First-principles data

crystal; space group; system; method; remark; result
MoBr⁺ → Br⁺ + Mo (gas phase); -; -; ωB97M-V//ωB97X-D3(BJ); "not checked against measurements; includes a large, rough spin-orbit shift"; dissociation energy at 0 K 6.96 eV
bulk crystalline Al₂O₃; R-3c; etch reaction 1/2 Al2O3(s) + 3 HCl(g) + PMe3(g) → AlCl3(PMe3)(g) + 1.5 H2O(g); r2SCAN+rVV10; -; overall reaction energy per atom removed -0.14 eV
initially bare (10-10)-oriented AlN after a surface uptake of 3.2 × 10¹⁴ HCl/cm²; -; removal of one surface atom as AlCl3(g), A = 0.93 nm² per surface cell; RPBE//r2SCAN+rVV10; "not checked against measurements; an upper bound"; removal energy (at the easiest site found, with any ligands taken from the surface) 5.75 eV
gas-phase reaction AlH3 + H2O → AlH2(OH) + H2; -; -; transition-state theory on r2SCAN-D4//PBE0-D3(BJ); "not checked against measurements; the reactants first form a complex; the barrier from the reactants' complex may be much higher"; log10 of the rate per molecule in s⁻¹ under 100 Pa of the co-reactant (400 °C) 6.8
CsCl-type RuSi; Pm-3m; -; GGA-PBEsol; not checked against measurements; product ρλ of resistivity and mean free path (constant mean free path) 16.6 ×10⁻¹⁶ Ω m²
amorphous In-Ga-Zn oxide (In:Ga:Zn = 3:1:1); -; "O atom (bonded to 2 In and 1 Ga; 3.62 Å from the defect) at an O vacancy holding one H (charge -1; as H on metal; the missing O was bonded to 2 In and 1 Zn; nearest metals In at 1.6 Å, In at 2.1 Å, In at 2.2 Å, Zn at 2.6 Å and Zn at 3.1 Å)"; r²SCAN; "not checked against measurements; a learned potential made the glass; it may ionize in a larger cell; metals trap two of the electrons, and in HSE06 such forms are almost never as stable as charge +1; without the cell's charged background, about 0.2 eV higher per unit of positive charge; with the core hole its sign may differ"; "initial-state O 1s binding-energy shift (relative to its element's mean in the defect-free film) -0.26 eV; initial-state O 1s binding-energy shift (relative to the same atom without the defect) 0.16 eV"
TiN; Fm-3m, No. 225; W diffusion by exchange with a vacancy, replacing titanium, with a titanium-site vacancy as its partner; RPBE on r2SCAN geometries; "not checked against measurements; activation energies built on it missed their lab check"; "migration barrier (in all three dimensions) 4.09 eV; top of the highest hop in which the guest moves (above the lowest guest-vacancy pair) 4.09 eV"
Si₂N₂O; Cmc2₁, No. 36; F_O–V_Si, spin-1 center in the -1 charge state, symmetry close to C1; PBEsol on HSE06 geometries; -; "net spin on all the F atoms 0.00 electrons; net spin on all the N atoms 1.88 electrons; net spin on all the O atoms 0.04 electrons; net spin on all the Si atoms 0.08 electrons"
the (201) twin boundary in MnP-type NiSi; -; -; LAK + Landauer transport; the same calculation in r2SCAN missed its lab check on pure metals' clean boundaries; "specific resistance 1.25 fΩ m²; mean electron reflection probability 44.4 %; Landauer conductance per area 0.3564 ×10¹⁵ S/m²"
Si; -; Al_Si–S_Si, charge 0, spin 1/2, about Cs symmetry, nucleus: Si with 4 Si at 2.35 to 2.36 Å, 3.65 Å from the atom with the most spin, mean of 2 alike; DD-PBE0 on HSE06 geometries; the isotropic part lacks core polarization; "isotropic ²⁹Si hyperfine coupling a -30.0 MHz; axial ²⁹Si hyperfine coupling b (A∥ = a + 2b) -1.82 MHz"
gas-phase reaction cyclo[C(CH2CH3)CH2CH2CHCHCH] → cyclo[C(CH2CH3)CH2CHCHCHCH] + H; -; -; ωB97M(2)//PBE0-D3(BJ); not checked against measurements; reaction enthalpy at 298 K 317.3 kJ/mol
amorphous HfO₂ bearing 6.7 OH groups per square nanometer; -; "Si atom (in Cl5Si2; bonded to 2 Cl and Si, and to O of the surface) of reacted Si2Cl6 (split into Cl5Si2 (on O) and Cl (with no bond to the surface)), adsorbate coverage of 0.84 per nm²"; r2SCAN ΔSCF on r2SCAN+rVV10 geometries; "its lab check passed, but had no case like this; one small patch, and a learned potential made the glass; other products may be lower"; core-level Si 2p3/2 binding energy (from the vacuum level of the adsorbate-free surface, calibrated to one measured line) 106.88 eV